First-principles data

With HSE06 on r2SCAN geometries, we obtain for an O vacancy holding one H (charge 0; as H on metal; the missing O was bonded to 3 In and 1 Zn; nearest metals Zn at 1.8 Å, In at 1.9 Å, In at 2.3 Å, In at 2.3 Å and Ga at 3.5 Å) in glassy InGaZnO4 (remark: not checked against measurements; a learned potential made the glass; it may ionize in a larger cell; this form is never the stable one in HSE06) an rms width of the whole ESR spectrum from In, Ga and H hyperfine coupling of 465.8 mT, a standard deviation of the full EPR spectrum due to In, Ga and H hyperfine splittings excluding the largest-contributing nucleus of 50.6 mT and a spin participation number divided by the number of atoms in the cell (N ≈ 170) of 0.038.